Computed values

formula; symmetry; case; functional; remark; result
gas-phase dissociative electron attachment e⁻ + c-C4F6 → C4F5⁻ (SMILES F[C]1C(F)=C(F)C1(F)F) + F; -; parent molecule: hexafluorocyclobutene; r2SCAN-D4//ωB97X-D3(BJ); not checked against measurements; thermochemical threshold energy at 0 K 2.72 eV
HBr-adsorbed α-quartz SiO2(0001) (2.8 molecules/nm², initially bare with Si–O–Si termination); -; removal of one surface atom as H2O(g), simulation cell with a 1.44 nm² cross-section parallel to the surface; r2SCAN+rVV10; "not checked against measurements; a rebuilt layer, which a real surface needn't reach; an upper bound"; removal energy (at the easiest site found, with any ligands taken from the surface) 2.57 eV
am-InGaZnO4; -; "O atom (bonded to 1 In and 2 Ga; 3.03 Å from the defect) at an O vacancy holding one H (charge -1; as H on metal; the missing O was bonded to 3 In and 1 Ga; nearest metals In at 1.6 Å, In at 1.8 Å, In at 2.2 Å, Zn at 3.5 Å and Ga at 3.6 Å)"; HSE06 on r2SCAN geometries; "such values missed their lab check; a learned potential made the glass; metals trap two of the electrons, and in HSE06 such forms are almost never as stable as charge +1"; quadrupole coupling C_Q of ¹⁷O 6.29 MHz
polar orthorhombic (Pca21) Hf0.5Zr0.5O2 with Te on 6.25% of the cation sites; -; stress-free, one quasi-random Hf15Zr15Te2O64 cell, uniform polarization reversal with oxygen crossing the cation planes, through Pbcm; r2SCAN+rVV10; -; "mean travel of the anions relative to the cations 0.712 Å; effective charge of an anion over its travel -2.09 e"
amorphous HfO2 with 6.7 OH per nm²; -; "methoxo(methyl)bis(methylcyclopentadienyl)hafnium adsorbed on a full inhibitor layer of butylphosphonic acid (bound by BuPO3H2 + OH* → PC4H10O3* + H2O; 3.3 per nm²), less one molecule per cell,, 1.19 nm² cell"; r2SCAN+rVV10; one patch of a glass that a learned potential made; "shortest distance from the molecule's C to an inhibitor's H 2.13 Å; height of the precursor's Hf above the undisturbed layer's top heavy atom -0.2 Å; net Bader charge of the adsorbed molecule 0.04 e"
clean tungsten (110) surface; -; "reaction Hf(MeCp)2Me(OMe) → Hf(MeCp)2(OMe)* + Me* (Hf(MeCp)2Me(OMe) = methoxo(methyl)bis(methylcyclopentadienyl)hafnium) at a full inhibitor layer of ethanol (bound by EtOH → C2H5O* + ½ H2; 6.7 per nm²), less one molecule per cell,, supercell area 1.48 nm², p_gas = 10 Pa"; transition-state theory on optB88-vdW//r2SCAN+rVV10; "not checked against measurements; an unconfirmed saddle; the reference layer relaxed to a lower form; with estimated vibrations"; log10 of the rate constant of the reaction from the adsorbed state in s⁻¹ (250 °C) -9.9
pristine NiSi(010) in the Pnma setting with b as the smallest lattice parameter; -; "C atom (in CH3; bonded to 3 H, and to Si of the surface) of reacted AlHMe2 (split into CH4Al (on Ni and Si) and CH3 (on Si)), surface coverage 0.89 nm⁻²"; r2SCAN on r2SCAN+rVV10 geometries; "the thin slab distorts; the surface is metastable, as it has a lower form; other products may be lower"; "Bader charge of C (ground state) -0.79 e; Bader charge of C (with the core hole, counting its charge) -1.42 e; adsorbate's gain of Bader electrons with the core hole (which overstates the charge transfer) 0.41"
tetragonal MoSi2 (molybdenum disilicide); I4/mmm; germanium diffusing by the vacancy mechanism, substitutional on the Si site, paired with V_Si; r²SCAN; "not checked against measurements; activation energies built on it missed their lab check"; "migration barrier (within the (001) plane) 0.72 eV; upper bound on the migration barrier (in all three dimensions) 1.52 eV; top of the highest hop in which the guest moves (above the lowest guest-vacancy pair) 0.48 eV"
free-standing (01-11) film of 6 cation layers cut from hexagonal (P-3m1) La2O3; -; orientation referred to a 3.9 Å × 3.9 Å × 6.1 Å cell, in-plane strain εxx = εyy = -2%, uncovered faces; r2SCAN+rVV10; "the same calculation in HSE06 missed its lab check; the k-mesh can miss a band edge"; ionisation energy (from the bulk band edge, mean of both faces) 5.39 eV
pair of neutral Zn and Ir atoms in vacuum; -; lowest electronic state found, relative to the separated-atom limit; scalar-relativistic ωB97M-V; not checked against measurements; "interaction energy (0.8 Å apart) 455.2 eV; interaction energy (0.9 Å apart) 273.5 eV"
bare alpha-Al2O3(0001); -; reaction Al(Me2amd)3* + 3 H* (on O) → Al vacancy holding 3 H + Al(Me2amd)3(g) (Me2amd = N,N'-dimethylacetamidinate) at a top Al atom (originally bonded to 3 O), simulation cell with a 1.37 nm² cross-section parallel to the surface; r2SCAN+rVV10; "not checked against measurements; a state may be metastable"; desorption energy of the etch product 4.25 eV
gas-phase dissociative ionization e⁻ + NEtMe → MeN=CH2 + CH3⁺ + 2 e⁻; -; parent molecule: ethylmethylaminyl radical; B2GP-PLYP-D3(BJ)//ωB97X-D3(BJ); not checked against measurements; thermochemical threshold energy at 0 K 10.72 eV
Mn_Ti at the 180° domain wall parallel to (100) in the tetragonal phase of PbTiO3; -; a, b lattice-matched to SrTiO3, defect charge 0 e, position (0.5, 0.5, 0.5) in fractions of the non-polar parent unit cell, 1 defect/65 Å² of domain wall; r2SCAN on r2SCAN+rVV10 geometries; not checked against measurements; "binding energy to the wall (positive if they attract) 0.104 eV; size of its energy difference between the two domains 0.001 eV"
Nb(110) bearing 3.3 terrace Br per nm²; -; etch step *NbBr2 + *Br → NbBr3(g) (the Nb is an adatom, and takes Br from the terrace), simulation cell with a 1.23 nm² cross-section parallel to the surface; rev-vdW-DF2//r2SCAN+rVV10; "not checked against measurements; the open-shell product is less sure"; "reaction energy (to the separated products) 5.57 eV; desorption energy of the gaseous product 5.41 eV"
clean TiN(100) surface; -; "reaction Ru(EtCp)(dmpd) → Ru(dmpd)* + EtCp* (Ru(EtCp)(dmpd) = (2,4-dimethylpentadienyl)(ethylcyclopentadienyl)ruthenium) at a full inhibitor layer of butylphosphonic acid (bound by BuPO3H2 → PC4H10O3* + ½ H2; 5.6 per nm²), supercell area 1.78 nm², p_gas = 10 Pa"; transition-state theory on rev-vdW-DF2//r2SCAN+rVV10; "not checked against measurements; a surface atom is drawn up, over an unknown barrier; from a constrained structure, not a true saddle; its electronic state is in doubt; the final products' energy is unknown; with estimated vibrations"; "log10 of the net rate per site in s⁻¹, ignoring competing reactions (150 °C) -132.1; log10 of the net rate per site in s⁻¹, ignoring competing reactions (250 °C) -107.1; log10 of the net rate per site in s⁻¹, ignoring competing reactions (350 °C) -90.0"
tetragonal ZrO2 in P42/nmc with Y at 6.25% and Sc at 6.25% of the cation sites and O vacancies at 3.12% of the O sites for charge neutrality; -; unstressed, disorder represented by a single Zr28Y2Sc2O62 quasirandom cell; LDA; not checked against measurements; "shortest edge of the pseudocubic cell 5.047 Å; middle edge of the pseudocubic cell 5.054 Å; longest edge of the pseudocubic cell 5.074 Å"
gas-phase dissociation Ga(OAc)3⁻ (rearranged) → Ga(OAc)2⁻ (rearranged) + OAc; -; -; ωB97M-V//ωB97X-D3(BJ); not checked against measurements; dissociation energy at 0 K 2.74 eV
cubic InP (indium phosphide); F-43m; Sc replacing In at the coherent twin interface with (111) twin plane, rotational twin, q = 0, referenced to the corresponding bulk site; PBEsol on rescaled r2SCAN geometries (VASP); not checked against measurements; "site energy (1.3 Å from the fault's middle towards the anion face, in hexagonal stacking) -0.036 eV; site energy (2.1 Å from the fault's middle towards the cation face, in cubic stacking) -0.023 eV"
cluster of 6 Ta atoms on the bare GaN(10-10) surface; -; unreacted with the surface; rev-vdW-DF2; "the same calculation in r2SCAN+rVV10 missed its lab check; a larger cell may hold a lower, longer shape; rests on an intact structure that is metastable against reacting with the surface; the flat form isn't level"; energy of the heaped or upright form less the flat-lying form 0.53 eV
gaseous TiCpBr; -; name: bromo(cyclopentadienyl)titanium; ωB97M-V//ωB97X-D3(BJ); the singlet is spin-contaminated, so the true gap is probably about twice this; electronic energy of the singlet relative to the triplet 0.32 eV
amorphous ternary oxide containing indium and zinc in a mole ratio of 1 to 3; -; "O atom (bonded to 2 In and 2 Zn; 3.10 Å from the defect) at an O vacancy (charge +2; the missing O was bonded to 1 In and 3 Zn; nearest metals Zn at 2.0 Å, Zn at 2.3 Å, In at 2.6 Å, Zn at 2.7 Å and Zn at 3.3 Å)"; LAK on r2SCAN geometries; "such values missed their lab check; a learned potential made the glass"; quadrupole coupling C_Q of ¹⁷O 1.22 MHz
rock-salt GaN doped with 41.7 at.% In (cation basis); -; unstressed, disorder represented by a single Ga28In20N48 quasirandom cell; HSE06 on r2SCAN+rVV10 geometries; the same calculation in r2SCAN+rVV10 missed its lab check; energy relative to the wurtzite phase 748.3 meV per formula unit
amorphous 2:3:1 indium-gallium-zinc oxide; -; "In atom (neighbours O at 2.12, 2.16, 2.20, 2.27 and 2.45 Å; nearest metal Ga at 3.15 Å; 2.01 Å from the defect) with the most spin in its sphere at an O vacancy (charge +1; the missing O was bonded to 2 In and 2 Ga; nearest metals In at 2.0 Å, In at 2.4 Å, Ga at 2.4 Å, Ga at 2.7 Å and Zn at 3.1 Å)"; r²SCAN; "a learned potential made the glass; it may ionize in a larger cell; this form is never the stable one in HSE06"; "net s spin on the atom (in its PAW sphere) 0.100 electrons; net p spin on the atom (in its PAW sphere) 0.061 electrons; net d spin on the atom (in its PAW sphere) 0.005 electrons"
a C dangling bond (backed by three Si) near the interface of Al2O3 on 4H-SiC(0001); -; 1.0 Å into the 4H-SiC from interface 2, the C face, (000-1), of 4H-SiC against Al2O3, total charge 0, reaction: among the atoms of C• + H2, a step that breaks C-H and Al-H and forms C-H, Al-H and Al-H; RPBE; "one path at one site in one model; an end point may not be fully relaxed; the path dips below its start; the same calculation in HSE06 missed its lab check"; reaction energy (final less initial state) -0.67 eV